Calculated properties

Q: What does SCAN give for tetragonal NiAuIn4 (space group P4/mmm) (remark: doubtful: it includes the strain energy of another functional's geometry)?
A: The formation energy per atom is -0.29 eV per atom.

Task: estimate the PBEsol+SOC result for tetragonal WAlGe (space group I4mm).
Answer: formation energy per atom -0.07 eV per atom

Task: estimate the RPA@r2SCAN result for orthorhombic ScSeCl (space group Pmmn).
Answer: formation energy per atom -2.11 eV per atom

Q: What does MS2 give for Al5As4Sb (space group I-4) (remark: doubtful: it includes the strain energy of another functional's geometry)?
A: The formation energy per atom is -0.51 eV per atom.

Task: estimate the vdW-DF2 result for monoclinic Mg2Ta3O8 (space group C2/m) (remark: doubtful: it includes the strain energy of another functional's geometry).
Answer: formation energy per atom -2.89 eV per atom

Task: estimate the r2SCAN result for NbW2Re4 (space group I4mm).
Answer: formation energy per atom 0.05 eV per atom

Task: estimate the SevenNet-l3i5 (machine-learned potential) result for NbCoAl (space group P-62m) (remark: doubtful: it relaxed to a cell whose proportions differ from the given one's by over 8%).
Answer: formation energy per atom -0.46 eV per atom

Task: estimate the MACE-MPA-0 (machine-learned potential) result for rhombohedral CaRuPb2O6 (space group R3) (R3 order with 43% unlike pairs).
Answer: formation energy per atom -1.55 eV per atom